Computed values

When At1 F8 Tl5 (No. 82) is calculated with r²SCAN shifted to the HSE06 gap+SOC, the refractive index perpendicular to the c axis at 589 nm is 2.03 and the RI at 589 nm (along c) is 1.95.
We ran r2SCAN on Li6Ag5Zn intermetallic (No. 12) and found that its partial DOS of Ag 4d states at EF per eV and Ag atom is 0.028 and its partial DOS of Zn 3d states at EF per eV and Zn atom is 0.004.
When C14H10ClN3S2 (No. 4) is calculated with HSE06, the theoretical direct gap Eg^dir is 3.84 eV and the theoretical band gap in the presence of spin-orbit coupling is 3.84 eV.
When the sodium protactinium neptunium nitride Na3Pa2NpN6 (No. 12) is calculated with r2SCAN, the volume per atom is 15.3 Å³ per atom.
When KScP2S6 (Fdd2) is calculated with HSE06, the theoretical direct gap Eg^dir is 3.81 eV and the theoretical band gap in the presence of spin-orbit coupling is 3.78 eV.
When RbIn2NpBr6 (R3) is calculated with r²SCAN+rVV10 shifted to the HSE06 gap, the direct absorption edge (α = 1 μm⁻¹) is 4.53 eV, the theoretical absorption onset relative to the band gap is 0.99 eV, the direct absorption edge (α = 10 μm⁻¹) is 4.79 eV, the α at 589 nm (direct transitions only) is 0.00 per μm and the η_max of an ideal 0.5 μm thick solar cell (direct transitions only) is 0.2 %.
We ran r2SCAN on Ca4YAg5 intermetallic (No. 123) and found that its ε″ (interband, 3 eV) is 4.0 and its ε″ (interband, 5 eV) is 3.0.
When the copper silicide Cu8Si (No. 139) is calculated with r2SCAN, the reflectance at a wavelength of 450 nm is 52 %, the reflectance at a wavelength of 550 nm is 67 %, the reflectance at a wavelength of 633 nm is 82 % and the reflectance at a wavelength of 650 nm is 84 %.